When Ag4Ga3Mg in C2/m is calculated with DFT (r2SCAN), the L* is 91, the a* is 2, the b* (CIELAB color) is 3 and the colour coordinate C* (CIELAB) is 4.
We ran r²SCAN+U on BiCaFeO5 in P2_1/c and found that its maximum spin moment within an atomic sphere is 3.83 Bohr magnetons, its avg. spin splitting (VBM − 1 eV to VBM) is 0.011 eV, its average spin splitting in the lowest 1 eV of unoccupied states is 0.039 eV and its ΔE (lowest non-altermagnetic order minus lowest altermagnetic order) is 0.1 meV per magnetic atom.
We ran DFT (r2SCAN) on MnHf4S8 in R-3m and found that its magnetic moment per atom is 0.00 μB/atom.
When Ag2GeSbTe4 in P2/m is calculated with r²SCAN+rVV10, the Sb quadrupolar coupling constant CQ (absolute value) is 15.4 MHz and the max. NQR freq. (Sb) is 4.25 MHz.
When HgMg3S4 in P-43m is calculated with DFT (r2SCAN), the EFG tensor eigenvalue Vzz for Mg is -0.36 ×10²¹ V/m², the Mg quadrupolar asymmetry parameter ηQ is 0.00, the Mg quadrupolar coupling constant CQ (absolute value) is 1.74 MHz, the max. NQR freq. (Mg) is 0.521 MHz, the EFG tensor eigenvalue Vzz for Hg is 0.00 ×10²¹ V/m² and the EFG tensor eigenvalue Vzz for S is 5.79 ×10²¹ V/m².
We ran r²SCAN+rVV10 on BiCa4SSb in Cmcm and found that its Bi 6s electron count per atom (filled states) is 1.8, its Bi 6s-band center vs. VBM (occupied states) is -10.00 eV, its Bi 6p electron count per atom (filled states) is 4.9, its Bi 6p-band center vs. VBM (occupied states) is -1.40 eV, its Sb 5s electron count per atom (filled states) is 1.8 and its Sb 5s-band center vs. VBM (occupied states) is -8.39 eV.
When AlP3Sr3 in Cmce is calculated with r²SCAN+rVV10, the formation energy is -1.26 eV per atom.
We ran DFT (r2SCAN) on SrPtGeO5 in C2/c and found that its band-gap shift per unit pressure is 11.1 meV/GPa, its computed change in band gap per unit volumetric strain is -1.28 eV, its computed dE_g^dir/d ln V is -1.64 eV and its modulus of hydrostatic compression is 115 GPa.